crystal; space group; system; functional; result
half-Heusler TiCoSb; F-43m; +1.6% biaxial strain in the (001) plane; LDA; "E(ε) − E(0) 7.533 meV/atom; half-trace of the in-plane stress tensor (compression negative) 5.087 GPa"
RbHS; Cmcm, no. 63; -1% isotropic strain within the (001) plane; SevenNet-l3i5 (machine-learned potential); "E(ε) − E(0) 0.393 meV/atom; half-trace of the in-plane stress tensor (compression negative) -0.228 GPa"
ZnSe; -; -3% uniaxial deformation along [111]; PBEsol+U; "E(ε) − E(0) 6.723 meV/atom; σ (uniaxial, tension positive) -2.864 GPa"
A-type Y2O3; P-3m1; +5.4% shear strain between [0001] and [11-20]; r2SCAN; "E(ε) − E(0) 10.84 meV/atom; shear stress τ 4.736 GPa"
GaAlNP; P3m1, no. 156; -1.5% uniaxial deformation along [11-20]; rSCAN; "E(ε) − E(0) 1.853 meV/atom; σ (uniaxial, tension positive) -2.688 GPa"
GaN; -; +2.4% uniaxial deformation along [1-100]; PBEsol; "E(ε) − E(0) 5.723 meV/atom; σ (uniaxial, tension positive) 6.833 GPa"
YP5; P21/m; +1.6% uniaxial strain along [010]; r²SCAN+D3(BJ)-ATM; "E(ε) − E(0) 2.567 meV/atom; σ (uniaxial, tension positive) 2.556 GPa"
AlGa2P2Sb; Cm; +2% biaxial strain in the (100) plane, other dimensions held; AM05; "E(ε) − E(0) 9.265 meV/atom; half-trace of the in-plane stress tensor (compression negative) 3.143 GPa"
NaYIn2Br6; R3, no. 146; strained +1.8% in shear between [0001] and [11-20]; r2SCAN; "E(ε) − E(0) 0.247 meV/atom; shear stress τ 0.129 GPa"
Ba2LiAuAs2; P-6m2, no. 187; +1% isotropic strain within the (10-10) plane; PET-OMat-S (machine-learned potential); "E(ε) − E(0) 1.478 meV/atom; half-trace of the in-plane stress tensor (compression negative) 0.842 GPa"
Pb2MgSSe2; Imm2; +1.5% uniaxial strain along [100], other dimensions held; PET-OMat-S (machine-learned potential); "E(ε) − E(0) 1.527 meV/atom; σ (uniaxial, tension positive) 1.240 GPa"
scheelite-type CaMoO4; -; -1% isotropic strain within the (001) plane; PBEsol; "E(ε) − E(0) 1.413 meV/atom; half-trace of the in-plane stress tensor (compression negative) -1.811 GPa"
ilmenite-type MgGeO3; -; +3% isotropic strain within the (10-10) plane; OFR2; "E(ε) − E(0) 17.21 meV/atom; half-trace of the in-plane stress tensor (compression negative) 9.406 GPa"
CrMo3Ru2; R-3m; +2.4% biaxial strain in the (11-20) plane; MACE-MPA-0 (machine-learned potential); "E(ε) − E(0) 18.80 meV/atom; half-trace of the in-plane stress tensor (compression negative) 8.365 GPa"
GaAlB3N5; R3m, no. 160; -0.75% isotropic strain within the (0001) plane; MS0; "E(ε) − E(0) 2.278 meV/atom; half-trace of the in-plane stress tensor (compression negative) -5.038 GPa"
NaSrAlH6; F-43m, no. 216; strained +4.5% in shear between [001] and [110]; PBEsol; "E(ε) − E(0) 1.851 meV/atom; shear stress τ 1.213 GPa"